We ran HSE06 on diffusion of the Ge interstitial or interstitialcy along the Σ19 (331)[1-10] symmetric tilt grain boundary in diamond-cubic Si (charge 0) (remark: not checked against measurements) and found that its segregation energy relative to the same defect in bulk Si (negative = favorable) is -1.57 eV.